Calculated properties

Task: estimate the DD-RSH-CAM result for Mo on Al's site in Ga3AlP4 (P-43m) (an ordered alloy).
Answer: distance from the Mo atom to its nearest neighbour, P (charge 0) 2.36 Å, displacement of the Mo atom from the lattice site (charge 0) 0.01 Å, distance from the Mo atom to its nearest neighbour, P (charge -1) 2.34 Å and displacement of the Mo atom from the lattice site (charge -1) 0.01 Å